Relaxed structures from a DFT study of a vacancy of Al next to a vacancy of N in AlN (P63mc)

They can include metastable forms and reference structures, such as a clean host or a free molecule. Learned potentials proposed many of the starting structures, and made any amorphous part.

A periodic cell (79 Al and 79 N atoms), relaxed in HSE06:
158
Lattice="-12.4285 0 0 6.2142 -5.3817 9.9579 -1.5536 13.4542 0" pbc="T T T"
Al -9.322 1.794 0.014
Al -6.214 1.802 0.01
Al -7.774 4.487 0.008
Al -9.313 7.172 0.009
Al -6.233 7.176 0.009
Al -10.868 9.878 0.019
Al -7.782 9.861 0.031
Al -4.66 9.883 0.004
Al -12.429 12.554 0.017
Al -9.332 12.555 0.036
Al -1.52 6.295 1.821
N 0.044 7.199 1.844
N -10.871 -0.906 1.914
N -7.777 -0.893 1.924
N -4.668 -0.896 1.857
N -1.544 -0.894 1.9
N -9.321 1.795 1.909
N -6.225 1.804 1.913
N -3.101 1.801 1.906
N 0.009 1.789 1.901
N -10.878 4.477 1.874
N -7.774 4.488 1.909
N -4.657 4.489 1.903
N -1.545 4.466 1.873
N -9.318 7.18 1.882
N -6.213 7.171 1.906
N -3.117 7.186 1.875
N -10.865 9.866 1.891
N -7.769 9.857 1.919
N -4.662 9.859 1.905
N -1.56 9.863 1.873
Al -4.67 11.674 2.449
Al -10.864 0.885 2.495
Al -7.772 0.897 2.506
Al -4.669 0.887 2.453
Al -1.547 0.893 2.478
Al -9.331 3.592 2.51
Al -6.223 3.591 2.495
Al -3.107 3.589 2.463
Al 0.026 3.584 2.469
Al -7.789 6.283 2.504
Al -4.662 6.28 2.47
Al -9.332 8.961 2.506
Al -6.216 8.97 2.492
Al -3.095 8.99 2.472
Al -10.874 11.642 2.525
Al -1.551 11.648 2.503
Al -7.765 11.663 2.477
Al -10.87 6.276 2.551
Al 0.001 8.975 2.555
N 1.685 6.172 4.339
N -0.024 9.135 4.343
N -9.295 -1.782 4.419
N -6.21 -1.796 4.391
N -3.117 -1.763 4.366
N -0.029 -1.762 4.398
N -7.755 0.892 4.41
N -4.674 0.902 4.374
N -1.555 0.917 4.386
N 1.574 0.876 4.4
N -9.306 3.539 4.408
N -6.201 3.598 4.4
N -3.099 3.605 4.375
N 0.023 3.556 4.373
N -7.748 6.279 4.393
N -4.639 6.288 4.38
N -9.319 8.964 4.395
N -6.205 8.973 4.395
N -3.122 9.009 4.375
Al -7.76 -0.901 4.993
Al -4.672 -0.894 4.963
Al -1.561 -0.885 4.973
Al 1.558 -0.93 4.976
Al 0.035 1.743 4.974
Al -9.305 1.773 5
Al -6.22 1.798 4.981
Al -3.13 1.759 4.958
Al -7.783 4.491 4.971
Al -4.662 4.493 4.988
Al 1.579 4.515 4.982
Al -9.379 7.156 4.973
Al -6.259 7.186 4.981
Al 1.514 9.825 4.975
Al -7.786 9.859 4.973
Al -4.687 9.928 4.969
Al -1.513 9.874 4.985
Al -1.518 4.122 5.108
Al -3.402 7.394 5.114
N -6.209 -3.596 6.877
N -3.101 -3.589 6.871
N -0.015 -3.574 6.891
N 3.11 -3.59 6.888
N -7.759 -0.89 6.919
N -4.655 -0.899 6.864
N -1.562 -0.886 6.876
N 1.548 -0.899 6.883
N -6.215 1.793 6.9
N -3.105 1.807 6.854
N -0.003 1.802 6.873
N 3.119 1.78 6.922
N -7.766 4.489 6.872
N -4.654 4.492 6.873
N -1.56 4.479 6.883
N 1.554 4.469 6.886
N -9.316 7.174 6.884
N -6.2 7.174 6.874
N -3.115 7.176 6.888
N -0.025 7.163 7.157
Al -4.649 0.889 7.448
Al 1.526 6.295 7.442
Al -0.006 8.94 7.443
Al -6.201 -1.81 7.452
Al -3.103 -1.791 7.467
Al -0.007 -1.793 7.469
Al 3.097 -1.814 7.452
Al -7.759 0.893 7.501
Al -1.555 0.899 7.465
Al 1.545 0.886 7.461
Al -6.219 3.603 7.451
Al -3.13 3.582 7.496
Al 0.032 3.591 7.501
Al 3.107 3.602 7.454
Al -7.779 6.287 7.463
Al -4.678 6.269 7.505
Al -1.533 6.293 7.504
Al -6.213 8.969 7.469
Al -3.091 9.001 7.505
Al 3.096 8.96 7.46
N -4.634 0.887 9.334
N -6.202 3.615 9.337
N -4.651 -4.491 9.37
N -1.557 -4.487 9.387
N 4.664 -4.482 9.373
N 1.543 -4.442 9.392
N -6.194 -1.812 9.351
N -3.103 -1.799 9.362
N -0.011 -1.783 9.375
N 3.095 -1.797 9.362
N -1.555 0.897 9.361
N 1.532 0.894 9.363
N -3.113 3.58 9.368
N -0.007 3.588 9.385
N 3.107 3.602 9.353
N -1.611 6.247 9.405
N -7.755 6.284 9.362
N -4.664 6.284 9.378
N 1.587 6.263 9.388
N 4.671 0.9 9.504
Al -0.006 7.176 9.84
Al 4.668 -0.981 9.894
Al -6.118 1.849 9.906
Al 3.041 1.837 9.897
Al -6.205 -3.607 9.954
Al 3.099 -3.6 9.951
Al -4.649 -0.901 9.953
Al 1.543 -0.903 9.951
Al 4.666 4.496 9.95
Al 3.113 7.171 9.954

A periodic cell (79 Al and 79 N atoms, charge +2), relaxed in HSE06:
158
Lattice="-12.4285 0 0 6.2142 -5.3817 9.9579 -1.5536 13.4542 0" pbc="T T T"
Al -12.436 1.778 0.009
Al -6.215 1.796 0.007
Al -3.11 1.802 0.018
Al -4.657 4.482 0.007
Al -1.564 4.486 0.005
Al -6.193 7.17 0.004
Al -3.115 7.169 0.012
Al -4.659 9.861 0.02
Al -1.567 9.881 0
Al -12.428 12.56 0.005
Al -3.11 12.557 0.025
Al -10.886 6.283 1.797
N -10.877 -0.901 1.902
N -7.766 -0.898 1.896
N -4.656 -0.894 1.896
N -1.558 -0.9 1.912
N -9.322 1.791 1.902
N -6.211 1.796 1.905
N -3.106 1.798 1.909
N -0.004 1.788 1.905
N -10.877 4.459 1.872
N -7.768 4.484 1.9
N -4.655 4.484 1.907
N -1.546 4.49 1.895
N -9.299 7.187 1.871
N -6.208 7.172 1.902
N -3.096 7.178 1.896
N -0.026 7.195 1.852
N -10.87 9.866 1.875
N -7.765 9.869 1.899
N -4.661 9.866 1.909
N -1.562 9.87 1.885
Al -0.004 8.972 2.431
Al -10.878 0.891 2.483
Al -7.759 0.895 2.479
Al -4.657 0.899 2.495
Al -1.564 0.893 2.494
Al -9.314 3.582 2.461
Al -6.203 3.586 2.492
Al -3.098 3.593 2.505
Al -0.018 3.583 2.47
Al -7.755 6.273 2.461
Al -4.639 6.278 2.493
Al -9.324 8.984 2.454
Al -6.211 8.968 2.482
Al -3.106 8.963 2.493
Al -10.874 11.661 2.477
Al -7.762 11.671 2.478
Al -4.666 11.659 2.499
Al -1.557 11.657 2.492
Al -1.542 6.282 2.559
N 0.006 9.207 4.306
N -9.312 -1.785 4.381
N -6.206 -1.774 4.386
N -3.12 -1.8 4.403
N -0.007 -1.791 4.39
N -7.751 0.899 4.386
N -4.661 0.896 4.402
N -1.575 0.88 4.397
N 1.552 0.897 4.388
N -9.319 3.589 4.373
N -6.217 3.59 4.399
N -3.104 3.565 4.407
N -0.018 3.556 4.374
N -1.599 6.237 4.389
N -7.763 6.273 4.372
N -4.653 6.276 4.388
N -9.313 8.991 4.369
N -6.226 8.963 4.388
N -3.119 8.968 4.39
Al -7.761 -0.89 4.971
Al -4.655 -0.885 4.994
Al -1.566 -0.909 4.979
Al 1.55 -0.907 4.976
Al -9.3 1.746 4.965
Al -0.032 1.739 4.972
Al -6.201 1.795 4.988
Al -3.116 1.789 4.995
Al -7.757 4.478 4.984
Al -4.644 4.487 4.971
Al -1.559 4.522 4.979
Al -6.152 7.175 4.972
Al -3.056 7.162 4.973
Al -7.731 9.919 4.97
Al -4.662 9.858 4.979
Al -1.608 9.876 4.999
Al 1.592 9.903 5.008
Al 1.532 4.103 5.095
Al -8.984 7.38 5.102
N -6.226 -3.599 6.866
N -3.114 -3.595 6.878
N -0.008 -3.585 6.883
N 3.113 -3.582 6.884
N -7.771 -0.899 6.867
N -4.665 -0.894 6.915
N -1.552 -0.902 6.878
N 1.554 -0.898 6.874
N -6.208 1.79 6.907
N -3.116 1.782 6.918
N 0.005 1.799 6.87
N 3.102 1.801 6.858
N -7.775 4.488 6.873
N -4.662 4.491 6.874
N -1.551 4.471 6.883
N 1.556 4.483 6.869
N -9.323 7.173 6.869
N -6.23 7.175 6.868
N -3.12 7.18 6.881
N 0.008 7.18 7.108
Al -1.594 6.261 7.445
Al -6.23 -1.801 7.46
Al -3.097 -1.807 7.459
Al 0 -1.79 7.472
Al 3.105 -1.78 7.475
Al -7.778 0.889 7.452
Al -4.664 0.893 7.502
Al -1.544 0.886 7.46
Al 1.554 0.892 7.467
Al -6.208 3.599 7.451
Al -3.111 3.595 7.451
Al -0.033 3.578 7.497
Al 3.133 3.571 7.492
Al -7.744 6.262 7.496
Al -4.662 6.285 7.461
Al 1.582 6.257 7.493
Al -6.216 8.969 7.47
Al -3.112 8.963 7.474
Al -0.007 9.023 7.483
Al 3.096 8.995 7.507
N 4.636 0.889 9.339
N -6.225 3.615 9.347
N -4.666 -4.484 9.368
N -1.549 -4.485 9.372
N 1.557 -4.476 9.376
N 4.652 -4.493 9.38
N -6.235 -1.815 9.355
N -3.09 -1.811 9.36
N 0.006 -1.795 9.37
N 3.107 -1.795 9.368
N -1.528 0.89 9.359
N 1.558 0.893 9.363
N -3.101 3.61 9.352
N 0.005 3.586 9.378
N 3.103 3.586 9.367
N -7.776 6.289 9.371
N -4.666 6.288 9.36
N -1.554 6.282 9.362
N 1.564 6.27 9.372
N -4.664 0.896 9.514
Al -4.664 -0.992 9.895
Al -6.304 1.841 9.894
Al -3.029 1.839 9.892
Al -4.661 4.5 9.936
Al -3.101 -3.606 9.956
Al -1.541 -0.906 9.952
Al -1.545 4.501 9.955
Al -3.107 7.177 9.952
Al -0.001 7.18 9.953

A periodic cell (79 Al and 79 N atoms, charge +2), relaxed in HSE06:
158
Lattice="-12.4285 0 0 6.2142 -5.3817 9.9579 -1.5536 13.4542 0" pbc="T T T"
Al -12.435 1.775 0.008
Al -9.311 1.776 0.001
Al -6.206 1.794 0.002
Al -3.119 1.796 0.007
Al -4.66 4.482 0.003
Al -6.196 7.175 0.005
Al -7.759 9.892 0.004
Al -4.657 9.875 0.016
Al -1.565 9.886 0.002
Al -12.425 12.562 0.01
Al -9.314 12.558 0.001
Al -3.114 12.554 0.018
Al -10.879 6.282 1.786
N -10.875 -0.9 1.907
N -7.767 -0.895 1.904
N -4.655 -0.892 1.888
N -1.554 -0.898 1.913
N -9.321 1.794 1.906
N -6.212 1.799 1.907
N -3.105 1.798 1.907
N -0.001 1.79 1.907
N -10.877 4.46 1.87
N -7.77 4.488 1.903
N -4.656 4.487 1.907
N -1.548 4.481 1.881
N -9.3 7.191 1.872
N -6.212 7.174 1.904
N -3.109 7.182 1.883
N -0.025 7.193 1.862
N -10.869 9.867 1.879
N -7.766 9.869 1.906
N -4.66 9.867 1.91
N -1.559 9.869 1.888
Al -1.558 6.277 2.433
Al 0 8.98 2.437
Al -10.874 0.891 2.485
Al -7.758 0.897 2.482
Al -4.659 0.896 2.485
Al -1.563 0.893 2.489
Al -9.314 3.584 2.465
Al -6.207 3.586 2.49
Al -3.105 3.585 2.49
Al -0.013 3.581 2.464
Al -7.76 6.276 2.467
Al -4.652 6.279 2.483
Al -9.323 8.987 2.463
Al -6.211 8.972 2.484
Al -3.107 8.972 2.488
Al -10.871 11.663 2.485
Al -7.758 11.675 2.475
Al -4.668 11.665 2.49
Al -1.556 11.66 2.493
N -1.744 6.161 4.306
N 0.003 9.204 4.31
N -9.311 -1.786 4.388
N -6.204 -1.773 4.389
N -3.117 -1.793 4.4
N -0.006 -1.787 4.392
N -7.75 0.901 4.391
N -4.661 0.901 4.399
N -1.572 0.889 4.396
N 1.555 0.9 4.391
N -9.318 3.591 4.376
N -6.217 3.594 4.4
N -3.103 3.575 4.399
N -0.009 3.572 4.373
N -7.769 6.278 4.377
N -4.652 6.277 4.384
N -9.315 8.989 4.372
N -6.221 8.964 4.39
N -3.112 8.974 4.389
Al -7.76 -0.892 4.975
Al -4.655 -0.882 4.992
Al -1.562 -0.905 4.98
Al 1.554 -0.907 4.98
Al -9.297 1.749 4.971
Al -0.025 1.738 4.974
Al -6.202 1.796 4.989
Al -3.118 1.786 4.995
Al -1.554 4.445 5.019
Al -7.759 4.482 4.99
Al -4.652 4.486 4.977
Al -6.165 7.179 4.979
Al -3.128 7.21 5.014
Al -7.733 9.917 4.972
Al -4.664 9.871 4.98
Al -1.599 9.884 5.016
Al 1.586 9.896 5.021
Al 1.542 4.11 5.115
Al -9.004 7.377 5.116
N -6.222 -3.599 6.868
N -3.109 -3.594 6.878
N -0.005 -3.584 6.891
N 3.114 -3.584 6.89
N -7.771 -0.898 6.873
N -4.661 -0.89 6.916
N -1.549 -0.897 6.879
N 1.554 -0.893 6.876
N -6.206 1.793 6.913
N -3.114 1.791 6.917
N 0.005 1.807 6.869
N 3.105 1.806 6.865
N -7.77 4.49 6.877
N -4.657 4.494 6.875
N -1.546 4.482 6.888
N 1.56 4.483 6.884
N -9.315 7.174 6.884
N -6.221 7.173 6.871
N -3.109 7.181 6.887
N 0.008 7.175 6.957
Al -6.227 -1.802 7.456
Al -3.092 -1.805 7.459
Al 0.006 -1.796 7.476
Al 3.099 -1.791 7.473
Al -7.778 0.89 7.453
Al -4.659 0.896 7.501
Al -1.541 0.889 7.46
Al 1.553 0.894 7.465
Al -6.206 3.604 7.454
Al -3.106 3.606 7.463
Al -0.022 3.587 7.508
Al 3.132 3.584 7.498
Al -7.749 6.267 7.502
Al -4.653 6.286 7.474
Al -1.521 6.305 7.452
Al 1.514 6.304 7.465
Al -0.004 8.937 7.453
Al -6.213 8.969 7.472
Al -3.102 8.97 7.484
Al 3.094 8.993 7.509
N 4.638 0.891 9.35
N -4.662 -4.483 9.371
N -1.549 -4.485 9.378
N 1.556 -4.467 9.374
N 4.655 -4.49 9.384
N -6.231 -1.816 9.353
N -3.088 -1.81 9.36
N 0.003 -1.79 9.374
N 3.103 -1.793 9.368
N -1.529 0.893 9.358
N 1.553 0.895 9.361
N -6.221 3.618 9.351
N -3.1 3.612 9.357
N 0.004 3.589 9.386
N 3.108 3.589 9.372
N -7.768 6.29 9.377
N -4.664 6.29 9.368
N -1.561 6.279 9.374
N 1.573 6.268 9.371
N -4.662 0.898 9.521
Al -4.661 -0.994 9.892
Al 4.649 -0.908 9.942
Al -6.297 1.845 9.885
Al -3.024 1.844 9.894
Al -4.657 4.505 9.942
Al 0.004 7.183 9.922
Al -1.541 -0.904 9.953
Al 3.089 1.795 9.951

A periodic cell (79 Al and 79 N atoms), relaxed in HSE06:
158
Lattice="-12.4285 0 0 6.2142 -5.3817 9.9579 -1.5536 13.4542 0" pbc="T T T"
Al -12.436 1.778 0.007
Al -3.115 1.806 0.008
Al -4.656 4.484 0
Al -6.195 7.176 0.006
Al -3.115 7.173 0.006
Al -7.767 9.885 0.003
Al -4.647 9.862 0.029
Al -1.558 9.879 0.015
Al -12.423 12.556 0.012
Al -3.101 12.552 0.032
Al -10.906 6.297 1.823
N -0.04 7.202 1.842
N -10.875 -0.901 1.908
N -7.773 -0.892 1.901
N -4.654 -0.893 1.857
N -1.546 -0.896 1.92
N -9.324 1.798 1.903
N -6.217 1.804 1.904
N -3.1 1.802 1.907
N 0.001 1.791 1.905
N -10.88 4.468 1.873
N -7.773 4.491 1.902
N -4.656 4.489 1.904
N -1.545 4.48 1.873
N -9.31 7.188 1.873
N -6.215 7.171 1.904
N -3.109 7.182 1.88
N -10.866 9.866 1.87
N -7.765 9.861 1.905
N -4.66 9.858 1.918
N -1.561 9.867 1.885
Al -10.877 0.888 2.487
Al -7.76 0.897 2.478
Al -4.657 0.891 2.463
Al -1.562 0.893 2.494
Al -9.32 3.588 2.464
Al -6.205 3.59 2.488
Al -3.096 3.596 2.505
Al -0.023 3.587 2.471
Al -7.765 6.281 2.469
Al -4.639 6.284 2.499
Al -1.557 6.279 2.549
Al -9.333 8.992 2.47
Al -6.211 8.97 2.49
Al -3.095 8.963 2.503
Al -1.551 11.643 2.515
Al -10.875 11.65 2.499
Al -7.754 11.676 2.454
Al -4.669 11.664 2.477
Al 0 8.978 2.552
N -1.682 6.176 4.336
N 0.024 9.138 4.339
N -9.292 -1.758 4.393
N -6.201 -1.768 4.375
N -3.121 -1.795 4.393
N -0.018 -1.776 4.404
N -7.751 0.913 4.386
N -4.667 0.893 4.385
N -1.577 0.885 4.399
N 1.551 0.902 4.391
N -3.121 3.547 4.404
N -9.33 3.599 4.375
N -6.224 3.6 4.395
N -0.021 3.556 4.373
N -7.79 6.286 4.378
N -4.679 6.284 4.389
N -9.307 9.007 4.373
N -6.223 8.971 4.394
N -3.107 8.97 4.393
Al -7.757 -0.886 4.967
Al -4.654 -0.886 4.982
Al -1.561 -0.914 4.977
Al 1.553 -0.919 4.972
Al -0.034 1.742 4.975
Al -9.304 1.752 4.966
Al -6.199 1.802 4.976
Al -3.124 1.782 4.99
Al -7.766 4.49 4.986
Al -4.644 4.496 4.967
Al -1.578 4.519 4.98
Al -6.169 7.185 4.98
Al -3.046 7.16 4.97
Al -1.511 9.833 4.973
Al -7.741 9.923 4.967
Al -4.643 9.86 4.974
Al 1.512 9.877 4.981
Al 1.519 4.122 5.109
Al -9.029 7.392 5.111
N -6.219 -3.594 6.868
N -3.11 -3.592 6.879
N -0.001 -3.582 6.886
N 3.122 -3.573 6.885
N -7.763 -0.89 6.868
N -4.662 -0.89 6.908
N -1.554 -0.896 6.882
N 1.556 -0.89 6.875
N -6.206 1.796 6.896
N -3.119 1.783 6.914
N 0.003 1.803 6.872
N 3.104 1.806 6.858
N -7.774 4.492 6.871
N -4.66 4.493 6.869
N -1.552 4.47 6.883
N 1.561 4.479 6.883
N -9.313 7.175 6.886
N -6.226 7.176 6.873
N -3.11 7.177 6.88
N 0.026 7.165 7.146
Al -7.775 0.894 7.447
Al -6.206 3.605 7.448
Al -1.523 6.297 7.439
Al 0.004 8.942 7.441
Al -6.227 -1.799 7.454
Al -3.094 -1.806 7.455
Al 0.007 -1.805 7.46
Al 3.105 -1.792 7.461
Al -4.665 0.897 7.499
Al -1.546 0.889 7.458
Al 1.553 0.893 7.463
Al -3.105 3.605 7.451
Al -0.032 3.591 7.5
Al 3.13 3.582 7.496
Al -7.749 6.269 7.502
Al -4.646 6.29 7.46
Al 1.531 6.294 7.502
Al -6.212 8.971 7.468
Al -3.09 8.962 7.459
Al 3.086 8.999 7.5
N 4.639 0.894 9.333
N -6.223 3.617 9.334
N -4.663 -4.483 9.371
N -1.55 -4.484 9.371
N 4.658 -4.491 9.383
N 1.559 -4.439 9.386
N -6.229 -1.813 9.35
N -3.093 -1.806 9.361
N 0.001 -1.783 9.369
N 3.11 -1.784 9.361
N -1.534 0.896 9.36
N 1.554 0.898 9.359
N -3.106 3.603 9.351
N 0.006 3.588 9.384
N 3.113 3.582 9.367
N 1.607 6.248 9.402
N -7.762 6.287 9.376
N -4.67 6.287 9.36
N -1.584 6.263 9.385
N -4.668 0.898 9.5
Al 0.005 7.181 9.843
Al -4.665 -0.981 9.897
Al -1.542 -0.9 9.95
Al -3.04 1.839 9.896
Al -6.306 1.852 9.905
Al -4.664 4.499 9.948
Al -3.096 -3.606 9.953
Al 0.008 -3.583 9.952
Al 4.651 -0.894 9.951
Al -3.107 7.172 9.954

A periodic cell (79 Al and 79 N atoms, charge -2), relaxed in HSE06:
158
Lattice="-12.4285 0 0 6.2142 -5.3817 9.9579 -1.5536 13.4542 0" pbc="T T T"
Al -12.429 1.793 0
Al -9.32 1.793 -0.001
Al -10.877 4.486 0.002
Al -7.777 4.492 0.003
Al -1.55 4.492 0.003
Al -12.43 7.175 0.029
Al -9.33 7.177 0
Al -3.1 7.169 0.003
Al -7.781 9.856 0.013
Al -4.653 9.859 0
Al -1.55 9.862 -0.001
Al -3.096 12.55 0.001
Al -12.426 12.552 0.003
Al -9.333 12.55 0.015
N -4.66 -0.899 1.844
N -10.874 -0.902 1.906
N -7.779 -0.896 1.91
N -1.544 -0.894 1.904
N -9.325 1.794 1.899
N -6.227 1.799 1.903
N -3.1 1.801 1.903
N 0.002 1.796 1.903
N -10.882 4.476 1.88
N -7.779 4.489 1.903
N -4.667 4.483 1.897
N -1.556 4.488 1.91
N -9.324 7.183 1.88
N -6.219 7.17 1.897
N -3.105 7.166 1.91
N -0.017 7.165 1.924
N -10.867 9.862 1.88
N -7.767 9.853 1.909
N -4.659 9.85 1.905
N -1.562 9.864 1.88
Al -4.663 0.883 2.45
Al -10.875 0.892 2.494
Al -7.774 0.895 2.493
Al -1.552 0.897 2.488
Al -9.337 3.595 2.506
Al -6.226 3.59 2.489
Al -3.113 3.589 2.49
Al 0.007 3.595 2.492
Al -7.788 6.287 2.507
Al -4.667 6.277 2.491
Al -1.552 6.278 2.546
Al -9.332 8.963 2.501
Al -6.215 8.964 2.493
Al -3.095 8.969 2.49
Al -10.878 11.641 2.511
Al -1.552 11.644 2.505
Al -7.758 11.663 2.458
Al -4.669 11.663 2.452
Al -10.879 6.279 2.561
Al 0 8.967 2.559
N 1.709 6.178 4.347
N -0.007 9.154 4.347
N -9.3 -1.769 4.404
N -6.204 -1.794 4.374
N -3.108 -1.798 4.372
N -0.028 -1.765 4.399
N -7.76 0.893 4.391
N -4.661 0.893 4.369
N -1.561 0.91 4.389
N 1.545 0.898 4.395
N -9.312 3.545 4.398
N -6.218 3.59 4.388
N -3.119 3.589 4.386
N -0.017 3.608 4.387
N -7.734 6.287 4.399
N -4.658 6.277 4.386
N -3.092 8.945 4.387
N -9.313 8.974 4.394
N -6.205 8.971 4.392
Al -1.569 4.544 4.946
Al -3.059 7.135 4.949
Al -7.756 -0.9 4.974
Al -4.658 -0.901 4.962
Al -1.563 -0.887 4.971
Al 1.55 -0.912 4.975
Al -9.319 1.778 4.983
Al -6.212 1.794 4.965
Al -3.114 1.798 4.966
Al -0.007 1.81 4.976
Al -7.785 4.492 4.972
Al -4.669 4.488 4.973
Al 1.562 4.516 4.978
Al -9.358 7.161 4.976
Al -6.206 7.18 4.982
Al 1.523 9.842 4.977
Al -7.771 9.863 4.971
Al -4.645 9.857 4.968
Al -1.519 9.858 4.977
N -1.561 4.498 6.85
N -6.207 -3.587 6.879
N -3.101 -3.591 6.873
N -0.01 -3.574 6.888
N 3.118 -3.577 6.891
N -7.758 -0.895 6.88
N -4.659 -0.897 6.87
N -1.562 -0.888 6.876
N 1.551 -0.894 6.884
N -6.212 1.793 6.868
N -3.113 1.796 6.868
N -0.004 1.799 6.879
N 3.111 1.782 6.885
N -7.767 4.481 6.879
N -4.665 4.484 6.872
N 1.56 4.468 6.887
N -9.306 7.178 6.888
N -6.204 7.177 6.882
N -3.096 7.162 6.853
N -0.007 7.17 7.22
Al 1.541 6.287 7.448
Al 0.001 8.953 7.448
Al -6.212 -1.797 7.464
Al -3.105 -1.797 7.461
Al -0.006 -1.794 7.464
Al 3.11 -1.797 7.462
Al -7.762 0.895 7.468
Al -4.663 0.898 7.464
Al -1.558 0.902 7.462
Al 1.55 0.899 7.467
Al -6.216 3.585 7.466
Al -3.105 3.595 7.452
Al -0.001 3.606 7.456
Al 3.104 3.584 7.466
Al -7.768 6.281 7.463
Al -4.652 6.279 7.46
Al -1.536 6.287 7.491
Al -6.21 8.969 7.465
Al -3.092 8.961 7.454
Al 3.102 8.964 7.463
N -3.111 3.58 9.348
N -4.66 -4.485 9.369
N -1.558 -4.491 9.365
N 4.665 -4.483 9.374
N 1.553 -4.426 9.395
N -6.216 -1.794 9.365
N -3.11 -1.795 9.361
N -0.012 -1.78 9.37
N 3.113 -1.777 9.372
N -4.668 0.896 9.36
N -1.56 0.9 9.361
N 1.551 0.9 9.371
N 4.666 0.897 9.368
N -6.212 3.579 9.362
N -0.007 3.589 9.364
N 3.114 3.571 9.368
N -1.607 6.247 9.408
N 1.605 6.248 9.394
N -7.754 6.276 9.365
N -4.666 6.278 9.359
Al 0.003 7.175 9.802
Al -0.003 -3.581 9.955
Al 3.108 -3.579 9.955
Al 1.549 -0.897 9.954
Al -0.007 1.797 9.956
Al -4.66 4.481 9.956
